Calculated properties

When TaV3P2 in I4mm is calculated with PET-OMat-S (machine-learned potential), the lowest Γ-point phonon frequency excluding acoustic modes (imaginary reported as negative) is 118.1 cm⁻¹.
We ran GGA-PBEsol on LaRuBN in P4/nmm and found that its lowest Γ-point phonon frequency excluding acoustic modes (imaginary reported as negative) is 108.9 cm⁻¹, its phonon-limited electrical resistivity ρ<sub>c</sub> at 300 K is 115.3 μΩ-cm and its electron mean free path at 300 K is 4.916 nm.
We ran GGA-PBEsol on Ta<sub>2</sub>S<sub>5</sub> in C2/m and found that its lowest Γ-point phonon frequency excluding acoustic modes (imaginary reported as negative) is -88.51 cm⁻¹.
We ran r²SCAN on BaSrGe in F-43m and found that its lowest Γ-point phonon frequency excluding acoustic modes (imaginary reported as negative) is 98.76 cm⁻¹.
We ran GGA-PBEsol on Pt3Pd in Pm-3m and found that its lowest Γ-point phonon frequency excluding acoustic modes (imaginary reported as negative) is 127.3 cm⁻¹, its electron-phonon coupling parameter is 0.431 and its electron mean free path at 300 K is 6.325 nm.
We ran GGA-PBEsol on MgSO<sub>4</sub> (magnesium sulphate) in Pmn2<sub>1</sub> and found that its lowest Γ-point phonon frequency excluding acoustic modes (imaginary reported as negative) is 159.2 cm⁻¹, its average κ<sub>L</sub> at 300 K is 5.218 W/m·K and its mean phonon thermal conductivity κ<sub>ph</sub> at 300 K, excluding phonon-isotope scattering is 5.252 W/m·K.
We ran GGA-PBEsol on La<sub>6</sub>As<sub>2</sub>Se<sub>3</sub>S in C2 (in the La<sub>6</sub>P<sub>2</sub>Se<sub>3</sub>S lattice) and found that its lowest Γ-point phonon frequency excluding acoustic modes (imaginary reported as negative) is 78.53 cm⁻¹.
When TiAs in P-6m2 is calculated with HSE, the lowest Γ-point phonon frequency excluding acoustic modes (imaginary reported as negative) is 255.1 cm⁻¹.
We ran PBEsol+D3(BJ) on Sr<sub>6</sub>SnPbNF in F-43m and found that its lowest Γ-point phonon frequency excluding acoustic modes (imaginary reported as negative) is 19.45 cm⁻¹.
When In<sub>3</sub>BN<sub>4</sub> in P-43m is calculated with GFN1-xTB (tight binding), the lowest Γ-point phonon frequency excluding acoustic modes (imaginary reported as negative) is 100.2 cm⁻¹.
When Al<sub>3</sub>PNSb in P3m1 is calculated with r²SCAN, the lowest Γ-point phonon frequency excluding acoustic modes (imaginary reported as negative) is 34.36 cm⁻¹.
We ran PET-OMat-S (machine-learned potential) on wurtzite boron phosphide in P6<sub>3</sub>mc (+0.8% uniaxial strain parallel to [11-20]) and found that its lowest Γ-point phonon frequency excluding acoustic modes (imaginary reported as negative) is 213.5 cm⁻¹.
We ran GGA-PBEsol on KPtO6I in P312 (+1.5% biaxial strain in the (11-20) plane, other dimensions held) and found that its lowest Γ-point phonon frequency excluding acoustic modes (imaginary reported as negative) is 91.16 cm⁻¹, its direction-averaged optical dielectric constant is 4.268 and its orientationally averaged refractive index in the long-wavelength limit is 2.066.
When YRu<sub>2</sub>P<sub>2</sub> in I4/mmm is calculated with GGA-PBEsol, the lowest Γ-point phonon frequency excluding acoustic modes (imaginary reported as negative) is 114.7 cm⁻¹.
When Hg<sub>2</sub>SeTe in R3m (+3% isotropic strain within the (11-20) plane) is calculated with r²SCAN, the lowest Γ-point phonon frequency excluding acoustic modes (imaginary reported as negative) is 18.55 cm⁻¹.
We ran PET-OMat-S (machine-learned potential) on CsAgAu2Se2 in C2/m and found that its lowest Γ-point phonon frequency excluding acoustic modes (imaginary reported as negative) is 31.69 cm⁻¹.